We ran r²SCAN on GaLiSi(1 1 0) surface (F-43m) and found that its workfunction is 3.7 eV.
We ran r²SCAN on the (111) surface of MnGaAl (P4/nmm) and found that its workfunction is 4.3 eV.
When the (11-20) surface of ThNi5 (P6/mmm) is calculated with r²SCAN, the workfunction is 4.0 eV.
When BiLa4Te3(1 0 0) surface (I4/mmm) is calculated with r2SCAN+rVV10, the workfunction is 2.9 eV.
We ran r²SCAN on Re2C(10-11) surface (P63/mmc) and found that its workfunction is 5.1 eV.
We ran GGA-PBEsol on V5Ti(1 0 1) surface (P-1) and found that its workfunction is 3.9 eV.
When the (101) surface of ZrCoSi (Pnma) is calculated with r²SCAN, the workfunction is 3.4 eV.
When CuHfSi2(1 1 3) surface (P4/nmm) is calculated with r²SCAN, the workfunction is 4.1 eV.
When B2 AlSc(2 1 1) surface (Pm-3m) is calculated with r²SCAN, the workfunction is 3.5 eV.
We ran r²SCAN on the (311) surface of Fe2Pt (Fd-3m) and found that its workfunction is 4.5 eV.
When Al2CoMn2B2(1 5 0) surface (Cmmm) is calculated with r²SCAN, the workfunction is 5.1 eV.
When Ni4ScAs2(2 0 1) surface (P42/mnm) (no spin) is calculated with r²SCAN, the workfunction is 4.5 eV.